Compound	Space group	Case	Functional	Remark	EA [eV]
ordered W0.4Mo0.6S1.8Se0.2	Cm	isolated sheet, 1 layer	r2SCAN meta-GGA	doubtful	4.07
BaZnO2	Pna21	(0 1 0) surface, 11.0 Å film	DFT (PBEsol)	-	1.61
BaS3	Aea2	(1 0 0) surface, 13.7 Å film	DFT (PBEsol)	-	3.27
Mo3S2Se4	-	sheet	HISS	doubtful	3.76
Sr2In2O5	C2/m	(1 0 0) surface, 9.6 Å film	r2SCAN meta-GGA	-	2.33
Li2HgHF6	C2/m	(100) surface, 11.2 Å film	r2SCAN meta-GGA	-	7.90
InSbGeTe4	R3m	isolated sheet, 1 layer	HSE06 hybrid DFT	doubtful	4.84
Eu2PI	R-3m	(11-20) surface, 4.3 Å film	DFT (PBEsol)	-	2.40
BiSO	I4/mmm	(1 0 0) surface, 7.8 Å film	HSE06 hybrid DFT	-	3.34
YScCS	P63mc	(11-20) surface, 3.5 Å film	DFT (PBEsol)	-	2.30
Cu2GeS3	Imm2	(1 0 0) surface, 7.5 Å film	r²SCAN+SOC	-	4.96
marrite (AgPbAsS3)	-	(0 0 1) surface, 7.2 Å film	HSE06 hybrid DFT	-	3.36
ordered Mg0.5Cd0.5Se	R-3m	(11-20) surface, 3.9 Å film	HSEsol	-	3.87
BeH2	I-42d	(1 1 0) surface, 8.3 Å film	DFT-LDA	-	2.35
Sr4BiTe2Br	I4/mmm	(1 0 0) surface, 13.2 Å film	DFT (PBEsol)	-	2.72
In2S3	Fddd	(0 1 0) surface, 10.7 Å film	DFT (PBEsol)	-	5.03